atomic B on the TiN(100) surface (lowest-energy site at a coverage of 1.4 B/nm²) was studied in rev-vdW-DF2, where its B local vibrational mode (LVM) frequency, lowest of three, host frozen equals 200 1/cm, its middle of the three vibrational frequencies of B (host atoms fixed) equals 204 1/cm and its highest of three vibrational eigenfrequencies with only the B atom free to move equals 959 1/cm.